{"formula": "isolated Cr⁰–Sb⁰ atom pair", "case": "unrestricted formalism, lowest electronic state obtained", "xc": "scalar-relativistic Hartree-Fock", "remark": "unlike r2SCAN's", "net number of unpaired spins (0.45 Å apart)": 1, "net number of unpaired spins (1 Å apart)": 3, "net number of unpaired spins (1.1 Å apart)": 3, "net number of unpaired spins (1.6 Å apart)": 5}
{"formula": "an isolated pair of neutral Se and W atoms", "case": "lowest electronic state found, spin-unrestricted", "xc": "scalar-relativistic Hartree-Fock", "remark": "unlike r2SCAN's", "net number of unpaired spins (0.35 Å apart)": 2, "net number of unpaired spins (0.5 Å apart)": 2, "net number of unpaired spins (1.3 Å apart)": 2, "net number of unpaired spins (1.4 Å apart)": 2, "net number of unpaired spins (1.5 Å apart)": 2, "net number of unpaired spins (1.6 Å apart)": 2}
{"formula": "isolated Fe⁰–Lu⁰ atom pair", "case": "unrestricted formalism, lowest electronic state obtained", "xc": "scalar-relativistic r2SCAN", "net number of unpaired spins (0.3 Å apart)": 3, "net number of unpaired spins (0.35 Å apart)": 3, "net number of unpaired spins (0.4 Å apart)": 3, "net number of unpaired spins (0.45 Å apart)": 1, "net number of unpaired spins (0.5 Å apart)": 1, "net number of unpaired spins (0.6 Å apart)": 1}
{"formula": "isolated Ga⁰–As⁰ atom pair", "case": "unrestricted formalism, lowest electronic state obtained", "xc": "scalar-relativistic ωB97M-V", "remark": "unlike r2SCAN's", "net number of unpaired spins (0.5 Å apart)": 0.00}
{"formula": "a free neutral La atom", "case": "lowest spin-unrestricted state found", "xc": "scalar-relativistic CCSD(T)", "net number of unpaired spins": 1}
{"formula": "isolated Be⁰–Zr⁰ atom pair", "case": "unrestricted formalism, lowest electronic state obtained", "xc": "scalar-relativistic PBE0", "remark": "unlike r2SCAN's", "net number of unpaired spins (0.2 Å apart)": 2, "net number of unpaired spins (0.4 Å apart)": 0.00}
{"formula": "isolated V⁰–Se⁰ atom pair", "case": "unrestricted formalism, lowest electronic state obtained", "xc": "scalar-relativistic Hartree-Fock", "remark": "unlike r2SCAN's", "net number of unpaired spins (1 Å apart)": 5, "net number of unpaired spins (1.3 Å apart)": 5}
{"formula": "isolated Br⁰–Ta⁰ atom pair", "case": "unrestricted formalism, lowest electronic state obtained", "xc": "scalar-relativistic LDA", "remark": "unlike r2SCAN's", "net number of unpaired spins (0.4 Å apart)": 0.00, "net number of unpaired spins (1.3 Å apart)": 2, "net number of unpaired spins (1.4 Å apart)": 2, "net number of unpaired spins (1.5 Å apart)": 2, "net number of unpaired spins (1.6 Å apart)": 2, "net number of unpaired spins (1.8 Å apart)": 2}
{"formula": "isolated neutral Al–Al atom pair", "case": "unrestricted formalism, lowest electronic state obtained", "xc": "scalar-relativistic r2SCAN", "net number of unpaired spins (1.8 Å apart)": 2, "net number of unpaired spins (2 Å apart)": 2, "net number of unpaired spins (2.2 Å apart)": 2}
{"formula": "isolated Zn⁰–Pd⁰ atom pair", "case": "unrestricted formalism, lowest electronic state obtained", "xc": "scalar-relativistic ωB97M-V", "remark": "unlike r2SCAN's", "net number of unpaired spins (0.3 Å apart)": 2}
{"formula": "isolated Nb⁰–Ag⁰ atom pair", "case": "unrestricted formalism, lowest electronic state obtained", "xc": "scalar-relativistic PBE0", "remark": "unlike r2SCAN's", "net number of unpaired spins (0.5 Å apart)": 4}
{"formula": "an isolated pair of neutral Se and La atoms", "case": "lowest electronic state found, spin-unrestricted", "xc": "scalar-relativistic LDA", "remark": "unlike r2SCAN's", "net number of unpaired spins (1.1 Å apart)": 1}
{"formula": "isolated Si⁰–Hf⁰ atom pair", "case": "unrestricted formalism, lowest electronic state obtained", "xc": "scalar-relativistic Hartree-Fock", "remark": "unlike r2SCAN's", "net number of unpaired spins (1.4 Å apart)": 2, "net number of unpaired spins (1.5 Å apart)": 2, "net number of unpaired spins (1.8 Å apart)": 2, "net number of unpaired spins (2 Å apart)": 2, "net number of unpaired spins (2.2 Å apart)": 2}
{"formula": "an isolated pair of neutral Be and Cd atoms", "case": "lowest electronic state found, spin-unrestricted", "xc": "scalar-relativistic CCSD(T)", "remark": "unlike r2SCAN's", "net number of unpaired spins (1.6 Å apart)": 0.00, "net number of unpaired spins (1.8 Å apart)": 0.00}
{"formula": "an isolated pair of neutral O and Sr atoms", "case": "lowest electronic state found, spin-unrestricted", "xc": "scalar-relativistic r2SCAN", "net number of unpaired spins (0.45 Å apart)": 0.00, "net number of unpaired spins (0.5 Å apart)": 2, "net number of unpaired spins (0.6 Å apart)": 0.00, "net number of unpaired spins (0.7 Å apart)": 0.00, "net number of unpaired spins (0.8 Å apart)": 0.00, "net number of unpaired spins (0.9 Å apart)": 0.00}
{"formula": "isolated Hf⁰–Pb⁰ atom pair", "case": "unrestricted formalism, lowest electronic state obtained", "xc": "scalar-relativistic r2SCAN", "net number of unpaired spins (2 Å apart)": 0.00, "net number of unpaired spins (2.2 Å apart)": 0.00, "net number of unpaired spins (2.4 Å apart)": 0.00}